Calculated properties

| Formula | Symmetry | System | Functional | Calculated band gap Eg [eV] | measured |
|---|---|---|---|---|---|
| Rb2CuAuIBr5 | Fmm2 | - | PBE0 | 1.95 | - |
| Hf4GeC2P | P-6m2 | (11-20) surface, 6.6 Å film | DFT-HSE06 | 0.00 | - |
| Ag6Al | R-3, no. 148 | (0001) surface, t_film = 7.0 Å | r2SCAN+SOC | 0.00 | - |
| B2 ScZn | Pm-3m | (110) surface, 9.3 Å film | DFT-HSE06 | 0.00 | - |
| CoNi5Ga2 | I4/mmm, no. 139 | - | DFT-PBEsol | 0.00 | - |
| RbCuTe3 | C2/c, no. 15 | - | optB88-vdW | 0.00 | - |
| CdAs2 | P21/c | (001) surface, 12.3 Å film | DFT-HSE06 | 0.61 | bulk CdAs2 (tetragonal, I4122): band gap = 1.0 eV |
| Fe4Pd5 | I4/mmm, no. 139 | (100) surface, t_film = 8.0 Å | PBEsol+DMFT | 0.00 | - |
| VPd3 | P6_3/mmc, no. 194 | (0001) surface, t_film = 4.4 Å | HISS | 0.00 | - |
| RbCl2 | P-1, no. 2 | - | GW (G0W0@r2SCAN) | 5.35 | - |
| Zr2TiZn3 | P4/mmm, no. 123 | (101) surface, t_film = 9.2 Å | r2SCAN+SOC | 0.00 | - |
| Ta2Nb3Mo | Amm2 | - | DFT-r2SCAN | 0.00 | - |
| SnSi8C | Cm, no. 8 | - | mBEEF | 0.00 | - |
| Sr4CaTe5 | I4/mmm, no. 139 | (110) surface, t_film = 6.6 Å | DFT-HSE06 | 2.86 | - |
| L12 ZrPt3 | - | (111) surface, t_film = 4.6 Å | HSE12 | 0.00 | - |
| Sc3AuO6 | P-1, no. 2 | - | N12-SX | 3.76 | - |
| Pt2Se3Te | Pm, no. 6 | free-standing 2D crystal, 3 ML | r2SCAN+D3(BJ) | 0.00 | - |
| Ga4Al2AsSb5 | Cm, no. 8 | - | HISS | 0.42 | - |
| Y6Zn3Si2Ge | C2/m, no. 12 | - | DFT-HSE06 | 0.00 | - |
| NaMg2AlSeS3 | Cm, no. 8 | - | DFT-r2SCAN | 3.70 | - |
| CuAl8 | I4/mmm, no. 139 | - | HISS | 0.00 | - |
| Ca2BiF | P2_1/c, no. 14 | (001) surface, t_film = 6.9 Å | HISS | 1.67 | - |
| TaMn2S6 | C2/m, no. 12 | free-standing 2D crystal, 2 ML | rVV10 | 0.00 | - |
| In2AlPAs2 | I-4m2, no. 119 | - | DFT-HSE06 | 1.44 | - |
| Cs2ZrCl4Br2 | C2/m | (110) surface, 12.7 Å film | DFT-PBEsol | 3.22 | - |
| NiAu2 | C2/m | - | DFT-HSE06 | 0.00 | - |
| Cd4ZnSeTe4 | R3m, no. 160 | - | DFT-HSE06 | 1.27 | - |
| Pd2B | Pnnm, no. 58 | - | DFT-HSE06 | 0.00 | - |
| Hf3TiNb2CoSb2 | Amm2 | - | DFT-r2SCAN | 0.00 | - |
| Rh2In3 | P-3m1, no. 164 | (0001) surface, t_film = 5.5 Å | DFT (LDA) | 0.00 | - |
| KNaLa2Sn4O12 | I4/mmm, no. 139 | - | DFT-PBEsol | 1.53 | - |
| Sc3PtZn3Si2 | P-62m, no. 189 | (10-10) surface, t_film = 11.3 Å | DFT-PBEsol | 0.00 | - |